Computed values

CH3CH2O adsorbed on the (111) face of rhodium after preadsorption of 1.9 C5H4CH3 groups per nm², surface cell area 1.57 nm² by RPBE//rev-vdW-DF2 (remark: the same calculation in rev-vdW-DF2 missed its lab check on clean surfaces) -> E_form (ref. CH4(g), H2O(g), H2(g)) 2.71 eV
bare GaAs(110) surface, C atom (bonded to O and 2 C) of intact adsorbed hexafluoroacetylacetone (enol), θ = 0.74 nm⁻² by PBEsol ΔSCF on r2SCAN+rVV10 geometries (remark: its lab check passed, but had no case like this; less sure, as electrons probably drifted into a level that the hole pulls down) -> EB(C 1s) (adsorbate-free surface E_vac = 0, calibrated to one experimental line) 291.19 eV
perovskite BaTiO3:Ga,Ta (1 Ga_Ti + 1 Ta_Ti per 8 f.u.), lowest-energy config. found, stress = 0, SG Cm, pseudocubic a ≤ b ≤ c by r2SCAN+rVV10 (remark: not checked against measurements; includes local shifts around the defects) -> average polar shift of Ti in the a direction 0.062 Å, average polar displacement of Ti along b 0.062 Å, average polar shift of Ti in the c direction 0.122 Å
Ge•(Si₂Ge) dangling bond near the relaxed Si0.5Ge0.5(001)/SiO2 boundary, 0.5 Å into the Si0.5Ge0.5 from interface 2, total charge 0, reaction: Ge-H + H′2 → Ge-H′ + HH′ by r2SCAN + harmonic transition-state theory (remark: one path at one site in one model; only H's modes are counted; no tunnelling; the same calculation in HSE06 missed its lab check) -> H/D KIE for the forward step at 125 °C 2.5, H/D KIE for the forward step at 400 °C 2.2, kH/kD for the reverse reaction at 125 °C 2.5, kH/kD for the reverse reaction at 400 °C 2.2
alpha-quartz SiO2 (P3221), P on Si's site next to P on Si's site, net spin 1 μB at charge +1 and 0 μB at charge 0 by DD-r2SCAN (remark: one charge is never the lowest (negative U); such values missed their lab check) -> ΔE_rel at q = +1, initial geometry q = 0 2.23 eV, ΔE_rel at q = 0, initial geometry q = +1 2.73 eV
amorphous Si2N2O network, reaction Si-O + H2S → Si-SH + H-O of one molecule with one Si-O bond, attack on Si bonded to 1 O and 3 N, cleaving one typical 1.64 Å bond to O that bridges 2 Si at 114° by PBE0-D3(BJ) on r2SCAN+rVV10 geometries (remark: the same calculation in r2SCAN+rVV10 missed its lab check on reaction energies; a learned potential made the glass; other bonds change too; the attacked bond doesn't fully break) -> overall reaction energy from the free gas molecule and guest-free glass to the product (negative if downhill) 2.29 eV
bare Co(0001), band of the skeletal bend at C bonded to two C, Co and N (the 3rd highest in wavenumber of 3 such; one mode per cell) at the reacting site after the step aniline → NHPh* + H* (aniline dissociates at a bond to H), 0.8 nm² cell by rev-vdW-DF2 (remark: such values missed their lab check in r2SCAN+rVV10; the product may have lower forms) -> harmonic vibrational wavenumber ν̃ 453 cm^-1
oxygen vacancy with an added fluorine atom near the interface of SiO2 deposited on GaN(1-100), distance from interface 1 into the amorphous SiO2: 0.7 Å by HISS (remark: one site in one model; not checked against measurements) -> defect passivation energy with a reservoir of F2 molecules and a mid-gap Fermi level in GaN (negative for an exothermic reaction) -5.25 eV, energy of passivation by HF with release of 1/2 H2 (exothermic if negative), Fermi level at mid-gap of GaN -2.21 eV
an isolated pair of neutral Tc and Re atoms, lowest electronic state found, head-on collision, by centre-of-mass energy by scalar-relativistic LDA (remark: not checked against measurements) -> minimum approach distance at an energy of 300 eV 0.940 Å, minimum approach distance at an energy of 1000 eV 0.716 Å, minimum approach distance at an energy of 3000 eV 0.527 Å
β-Ga2O3 (No. 12), Li-F pair (LiGa–FO), charge +1, spin 1, on the Ga site with 4 O at a mean 1.84 Å and the O site with 3 Ga at a mean 1.91 Å, about Cs symmetry, nucleus: O with 2 Ga at 1.89 to 2.01 Å and 1 Li at 1.93 Å, with the most spin, mean of 2 alike by r2SCAN on HSE06 geometries (remark: in a test radical the isotropic part was over 25% off the all-electron value) -> ¹⁷O isotropic hyperfine coupling constant -51.4 MHz, A_dip(¹⁷O) (A∥ = A_iso + 2A_dip) -57.6 MHz
amorphous In-Ga-O with In:Ga = 2:1, O atom (bonded to 3 In and 1 Ga; 3.39 Å from the defect) at interstitial H (charge +1; as a hydroxyl; nearest metals In at 2.4 Å, In at 2.4 Å, In at 2.7 Å, Ga at 2.7 Å and Ga at 2.9 Å) by HSE06 on r2SCAN geometries (remark: such values missed their lab check; a learned potential made the glass) -> nuclear quadrupole coupling constant C_Q of ¹⁷O -2.63 MHz
amorphous In-Ga-Zn oxide (In:Ga:Zn = 3:1:1), O atom (neighbours In at 2.14 Å (which has 4 O), In at 2.14 Å (4 O), In at 2.17 Å (6 O), Zn at 2.19 Å (4 O); 1.96 Å from the defect) at an O vacancy holding one H (charge -1; as H on metal; the missing O was bonded to 3 In and 1 Zn; nearest metals In at 2.0 Å, Zn at 2.2 Å, In at 2.3 Å, In at 2.3 Å and Ga at 3.0 Å) by r²SCAN (remark: such values missed their lab check; a learned potential made the glass; it may ionize in a larger cell; metals trap two of the electrons, and in HSE06 such forms are almost never as stable as charge +1; includes a lasting rearrangement of the glass) -> nuclear quadrupole coupling constant C_Q of ¹⁷O -2.36 MHz, asymmetry ηQ of the quadrupole coupling tensor 0.79